Na2VO2N (space group #20); r²SCAN+rVV10; V/N 14 Å^3/atom
SrHgS2 (space group #166); r2SCAN; mass per unit volume 4.32 g cm⁻³; formation energy with respect to competing phases 67 meV/atom; atomisation energy per atom 3.34 eV atom⁻¹
anti-K2NiF4-type Ca4Sb2O; r²SCAN+rVV10; average electron effective mass 0.26 m_e
CaAgAs (space group P-62m); HSE06; calculated VBM–CBM gap 0.0 eV